Simulation summary

Compound & Space group & Case & Theory & Remark & Result \\
\hline
α-Ti & P63/mmc & - & mBEEF & - & density of states within about 0.2 eV of the Fermi level 0.939 states/eV per atom; mean Fermi velocity 3.136 10⁵ m/s \\
Cu3 Ni2 & #71 & (100) in-plane biaxial strain of +2%, no out-of-plane cell relaxation & SCAN+rVV10 & - & density of states within about 0.2 eV of the Fermi level 0.876 states/eV per atom; largest spin moment on one atom 0.513 μB \\
Nb5Ir & Cmmm & at 4 GPa & SCAN & - & density of states within about 0.2 eV of the Fermi level 0.547 states/eV per atom \\
Co1 Ni5 & #123 & (001) in-plane biaxial strain of +1.5%, no out-of-plane cell relaxation & optB86b-vdW & - & density of states within about 0.2 eV of the Fermi level 1.438 states/eV per atom; spin polarisation near the Fermi level -76.49 %; largest spin moment on one atom 1.681 μB \\
Ta3SnSi & Cmmm & - & TM & doubtful: the cell isn't fully relaxed & density of states within about 0.2 eV of the Fermi level 0.563 states/eV per atom \\
Bi2 Rb2 Sc2 Te1 & #139 & - & HSE06 & - & density of states within about 0.2 eV of the Fermi level 0.139 states/eV per atom \\
F1 S1 Sm1 & #129 & at 4 GPa & r2SCAN & - & density of states within about 0.2 eV of the Fermi level 0.776 states/eV per atom; spin polarisation near the Fermi level 99.28 %; largest spin moment on one atom 4.970 μB \\
Ga1 In2 Zr3 & #123 & -1.5% axial strain in the [100] direction & HSE06 & - & density of states within about 0.2 eV of the Fermi level 0.549 states/eV per atom; energy relative to the unstrained cell 2.651 meV/atom; uniaxial stress, positive in tension -2.763 GPa \\
LuNi3Si2 & P6/mmm & - & r2SCAN & - & density of states within about 0.2 eV of the Fermi level 0.610 states/eV per atom \\
Ti2MnIn & P4/mmm & - & PBEsol & - & density of states within about 0.2 eV of the Fermi level 0.514 states/eV per atom; mean Fermi velocity 2.617 10⁵ m/s \\
LaCuO3 & Pm-3m & at 4 GPa & r2SCAN & - & density of states within about 0.2 eV of the Fermi level 0.214 states/eV per atom \\
Hf1 Ni2 Si2 Ti1 & #38 & - & PBEsol & - & density of states within about 0.2 eV of the Fermi level 0.634 states/eV per atom \\